{"compound": "V_O defect in the interface region of a-Al2O3 on a-In3GaZn2O8", "system": "5.2 Å from interface 2 in a-In3GaZn2O8, coordinated by 2 In and 2 Zn", "method": "r2SCAN", "remark": "one site in one model; a lower structure may be missing; the same calculation in HSE06 missed its lab check", "effective correlation energy U_eff at charge state +1 [eV]": -0.99}
{"compound": "V_O defect in the interface region of a-Al2O3 on a-InGa3Zn2O8", "system": "distance to interface 1 = 4.9 Å, in a-InGa3Zn2O8, nearest neighbors 1 × Ga, 1 × In, 1 × Zn", "method": "r2SCAN", "remark": "one site in one model; a lower structure may be missing; the same calculation in HSE06 missed its lab check", "effective correlation energy U_eff at charge state +1 [eV]": 0.06}
{"compound": "substitutional N at the O site in low-density amorphous InGaZnO4 (ρ = 5.53 g/cm³)", "system": "O site with d(O–Ga) = 1.90 Å and d(O–In) = 2.25, 2.25, 2.32 Å in the defect-free cell", "method": "DD-PBE0", "remark": "a learned potential made the glass; not checked against measurements, and a related check on crystals missed; a single hole may be bound too weakly; one site in one model", "effective correlation energy U [eV]": -0.24}
{"compound": "C_Si near the 4H-SiC(1-100)/SiO2 interface", "system": "1.1 Å into the 4H-SiC from interface 1, at a site bonded to 3 C + 1 O", "method": "HISS", "remark": "one site in one model; the same calculation in HSE06 missed its lab check", "effective correlation energy U_eff at charge state 0 [eV]": 3.89, "effective correlation energy U_eff at charge state -1 [eV]": -0.20}
{"compound": "Si dangling bond (backed by three Si) near the interface of HfO2/SiO2 on Si(001) (model 2)", "system": "in the silicon, 0.8 Å away from interface 1 with SiO2, top (001) face", "method": "HISS", "remark": "one site in one model; the same calculation in HSE06 failed its lab check", "effective correlation energy U_eff at charge state 0 [eV]": 1.01}
{"compound": "nitrided SiO2/Si(001)", "system": "Si dangling bond (backed by three Si, a centre of the Pb family) near the interface, d_int = 1.0 Å (in Si, from interface #1)", "method": "HSE06", "remark": "one site in one model; this method failed its lab check", "effective correlation energy U_eff at charge state 0 [eV]": 1.27}
{"compound": "a-In-Ga-Zn-O (In:Ga:Zn = 1:2:1) containing an O_i defect", "system": "at a site where it rests at charge 0 as a peroxide ion, with O bonded to Zn at 2.08 Å, Ga at 2.17 Å, In at 2.22 Å, and O bonded to Ga at 2.12 Å, In at 2.18 Å", "method": "HSE06 (relaxed in HSE06)", "remark": "a learned potential made the glass; not checked against measurements, and a related check on crystals missed; one site in one model; a lower form of another sort isn't counted", "effective correlation energy U [eV]": -1.16}
{"compound": "interstitial H atom in the vicinity of the a-HfO2/a-InGaZn4O7 interface", "system": "z = 5.8 Å into a-HfO2 (z = 0 at interface 2), nearest bonded atoms 1 O at q = +1 and 2 Hf at q = -1", "method": "r2SCAN", "remark": "one site in one model; its depth differs with its charge; the same calculation in HSE06 missed its lab check", "effective correlation energy U_eff at charge state 0 [eV]": -3.57}
{"compound": "interstitial H near SiO2 on Si-strained Si0.75Ge0.25(110)", "system": "0.6 Å into the Si0.75Ge0.25 from interface 2, bonded to 1 O at charge +1, bonded to 1 Si at charge -1", "method": "TASK", "remark": "one site in one model; its depth differs with its charge; the same calculation in HSE06 missed its lab check", "effective correlation energy U_eff at charge state 0 [eV]": -0.35}
{"compound": "dangling bond on a Ge atom back-bonded to two Ge and one Si, near the interface between SiO2 and unstrained Si0.25Ge0.75(001)", "system": "at a depth of 0.5 Å in the Si0.25Ge0.75 from interface 2", "method": "r2SCAN", "remark": "one site in one model; the same calculation in HSE06 failed its lab check on Si and SiC", "effective correlation energy U_eff at charge state 0 [eV]": 0.52}
{"compound": "(O2)_i in a-GaZnO (Ga:Zn = 2:1)", "system": "void-adjacent site, q = 0 geometry: triplet O2, d(O–Zn) = 2.44 Å, no metal bond on the second O", "method": "HSE06 (relaxed in HSE06)", "remark": "a learned potential made the glass; not checked against measurements, and a related check on crystals missed; one site in one model", "effective correlation energy U [eV]": 0.21}
{"compound": "an O vacancy near the interface of monoclinic HfO2(001) on amorphous SiO2", "system": "6.2 Å into the amorphous SiO2 from interface 2, at a site bonded to 2 Si", "method": "TASK", "remark": "one site in one model; includes a wider rearrangement of the stack; not converged with the cell's size; the same calculation in HSE06 missed its lab check", "effective correlation energy U_eff at charge state +1 [eV]": -0.65}
{"compound": "N on O's site in amorphous In-Ga-Zn oxide (In:Ga:Zn = 3:2:1)", "system": "at an O site originally bonded to Ga at 1.88 Å, Zn at 1.98 Å, In at 2.36 Å, In at 2.58 Å", "method": "r2SCAN", "remark": "a learned potential made the glass; not checked against measurements, and a related check on crystals missed; a single hole may be bound too weakly; one site in one model", "effective correlation energy U [eV]": -0.01}
{"compound": "O interstitial in amorphous In-Ga-O (In:Ga = 1:5)", "system": "at a site where it relaxes in charge state 0 to a peroxide ion, with O–Ga bonds of 1.97 and 2.01 Å on one O and 1.92 and 2.02 Å on the other", "method": "HSE06", "remark": "a learned potential made the glass; not checked against measurements, and a related check on crystals missed; a single hole may be bound too weakly; one site in one model", "effective correlation energy U [eV]": -1.41}
{"compound": "interstitial H atom in the vicinity of the a-ZrO2/a-Al2O3 interface", "system": "z = 5.8 Å into a-ZrO2 (z = 0 at interface 2), nearest bonded atoms 1 O at q = +1 and 2 Zr at q = -1", "method": "r2SCAN", "remark": "one site in one model; the H stays a proton, with its electrons on the stack's own atoms; the same calculation in HSE06 missed its lab check", "effective correlation energy U_eff at charge state 0 [eV]": -1.26}
{"compound": "substitutional N at the O site in amorphous Ga2O3", "system": "at an O position whose bonds to Ga were 1.86, 1.94, 2.05 and 2.08 Å long before the defect was created", "method": "r2SCAN", "remark": "a learned potential made the glass; not checked against measurements, and a related check on crystals missed; a single hole may be bound too weakly; one site in one model", "effective correlation energy U [eV]": -0.20}
{"compound": "interstitial H near the interface of Al2O3 on GaN(0001)", "system": "1.3 Å into the GaN from interface 1, the Ga face, (0001), of GaN against Al2O3, bonded to 1 N at charge +1, bonded to 1 Ga at charge -1", "method": "r2SCAN", "remark": "one site in one model; the H stays a proton, with its electrons on the stack's own atoms; its depth differs with its charge; the same calculation in HSE06 missed its lab check", "effective correlation energy U_eff at charge state 0 [eV]": -0.88}
{"compound": "peroxy linkage formed by self-trapped holes (charge state +2) in an amorphous oxide of In and Ga in the atomic ratio 1:2", "system": "residing within a few Å of an O atom with states at the top of the valence band, original first shell: Ga at 1.84, 1.87 and 1.89 Å", "method": "HSE06 (relaxed in HSE06)", "remark": "a learned potential made the glass; not checked against measurements, and a related check on crystals missed; one site in one model", "effective correlation energy U [eV]": -0.95}
{"compound": "interstitial O in amorphous In-Ga oxide (In:Ga = 3:1)", "system": "at a site where it rests at charge 0 as a peroxide ion, with O bonded to Ga at 2.07 Å, In at 2.25 Å, In at 2.61 Å, and O bonded to In at 2.05 Å, In at 2.19 Å", "method": "HISS", "remark": "a learned potential made the glass; not checked against measurements, and a related check on crystals missed; a single hole may be bound too weakly; one site in one model", "effective correlation energy U [eV]": 0.01}
{"compound": "O interstitial in amorphous In-Zn-O (In:Zn = 2:1)", "system": "site that forms a peroxide in charge state 0, with one O bonded to In at 2.07 and 2.37 Å and the other to Zn at 2.02 Å and In at 2.26 and 2.28 Å", "method": "HSE06 (relaxed in HSE06)", "remark": "a learned potential made the glass; not checked against measurements, and a related check on crystals missed; one site in one model; includes a lasting rearrangement of the glass", "effective correlation energy U [eV]": -0.43}
{"compound": "V_O defect in the interface region of a-Al2O3 on a-InGaZn4O7", "system": "0.1 Å from interface 1 in a-Al2O3, coordinated by 2 Al and 2 Zn", "method": "TASK", "remark": "one site in one model; a nearby site is lower; a lower state of another sort isn't counted; not converged with the cell's size; a lower structure may be missing; the same calculation in HSE06 missed its lab check", "effective correlation energy U_eff at charge state +1 [eV]": -1.18}
{"compound": "self-trapped holes (a peroxide at charge +2) in amorphous In-Ga-Zn oxide (In:Ga:Zn = 4:1:1)", "system": "on atoms within a few Å of an O site at the top of the valence band, originally bonded to Ga at 1.83 Å, Zn at 1.94 Å, Zn at 2.10 Å, In at 2.17 Å", "method": "HISS", "remark": "a learned potential made the glass; not checked against measurements, and a related check on crystals missed; a single hole may be bound too weakly; one site in one model; includes a lasting rearrangement of the glass; a lower form of another sort isn't counted", "effective correlation energy U [eV]": -1.25}
{"compound": "N on O's site in amorphous In-Ga-Zn oxide (In:Ga:Zn = 3:1:1)", "system": "at an O site originally bonded to Ga at 2.00 Å, In at 2.19 Å, In at 2.32 Å, In at 2.34 Å", "method": "HISS", "remark": "a learned potential made the glass; not checked against measurements, and a related check on crystals missed; a single hole may be bound too weakly; one site in one model", "effective correlation energy U [eV]": -0.06}
{"compound": "interstitial H near the interfaces of the Hf0.5Zr0.5O2/SiO2 stack on Si(001)", "system": "1.0 Å deep in the Si from interface 1, upper Si(001) surface facing SiO2, bonds to 2 Si at charge +1 vs. 1 Si at charge -1", "method": "r2SCAN", "remark": "one site in one model; a lower state of another sort isn't counted; not converged with the cell's size; its depth differs with its charge; the same calculation in HSE06 missed its lab check", "effective correlation energy U_eff at charge state 0 [eV]": -0.68}